First-principles data

a free-standing (100) film of 6 cation layers cut from non-polar orthorhombic (Pbcn) HfO2, indexed on a 4.9 × 5.7 × 5.2 Å cell, at -1.5% biaxial strain, bare / PBEsol on r2SCAN+rVV10 geometries (remark: not checked against measurements; it may have no barrier to the lower form; only metastable) / surface formation energy (mean of both faces, relative to the equally strained crystal) 2.1 J m-2 / energy with respect to strain-free monoclinic bulk (P21/c) 759.2 meV per cation / absolute electrostatic potential energy difference between the vacuum regions on either side of the slab 0.00 eV